crystal  symmetry  functional  result
CaRuSi  P4/nmm  r2SCAN  NN Ru–Si separation 2.40 angstrom; NN Ca–Ru separation 3.00 angstrom
CaLaPd<sub>2</sub>P<sub>2</sub>  P-3m1, trigonal  r2SCAN  electric field gradient (EFG) V<sub>zz</sub> at calcium nuclei -0.82 ×10²¹ V/m²; asymmetry parameter η of the Ca EFG tensor 0.00; absolute value of the nuclear quadrupole coupling constant of calcium 0.812 MHz; position of the highest-frequency peak in the calcium NQR spectrum 0.174 MHz; electric field gradient (EFG) V<sub>zz</sub> at lanthanum nuclei -2.27 ×10²¹ V/m²; asymmetry parameter η of the La EFG tensor 0.00
InBrCl<sub>4</sub>  C2/c, monoclinic  r2SCAN+rVV10  mean In Bader volume 13.6 Å^3; mean Br Bader volume 34.2 Å^3; mean Cl Bader volume 30.1 Å^3
Ra2CaNpO6  C2/m  r2SCAN+U  average Ra Bader charge 1.63 e; average Ca Bader charge 1.58 e; average Np Bader charge 2.76 e; average O Bader charge -1.27 e
HfTi<sub>2</sub>Pd<sub>2</sub>  I4/mmm, tetragonal  r2SCAN  400–700 nm absorption cross section per volume of a sphere in water in the small-particle limit 20 μm²/μm³; 700–1350 nm absorption cross section per volume of a sphere in water in the small-particle limit 4.3 μm²/μm³
ordered Ag<sub>3</sub>In<sub>0.25</sub>Al<sub>0.75</sub>  P4/mmm, tetragonal  r2SCAN  ε<sub>2</sub> at 0.5 eV excluding the intraband (Drude) term 29; ε<sub>2</sub> at 0.75 eV excluding the intraband (Drude) term 28; ε<sub>2</sub> at 1 eV excluding the intraband (Drude) term 8.5; ε<sub>2</sub> at 1.25 eV excluding the intraband (Drude) term 6.2; ε<sub>2</sub> at 1.5 eV excluding the intraband (Drude) term 9.1; ε<sub>2</sub> at 2 eV excluding the intraband (Drude) term 10
Cs<sub>2</sub>PdNp<sub>3</sub>O<sub>12</sub>  R-3m, rhombohedral  r2SCAN  formation energy per atom -2.5 eV/atom
MnZrO<sub>4</sub>  P2/c, monoclinic  r2SCAN+U  G-modulus 99.8 GPa; elastic modulus (E) 256 GPa; lateral contraction ratio ν 0.28; ρ<sub>calc</sub> 5.64 g cm⁻³; bulk modulus 185 GPa; universal anisotropy factor A<sub>U</sub> 0.75